DFT results

When C6H2Cl2O4 (P21/c) is calculated with PBEsol+D3(BJ), the directional harmonic mean hole mass ⟨1/m_h*⟩⁻¹ is 2.101 m₀.
We ran DFT-PBEsol on C4H7I2NSe2 (Cc) (at the lattice parameters of C4H7I2NS2) and found that its directional harmonic mean hole mass ⟨1/m_h*⟩⁻¹ is 4.304 m₀.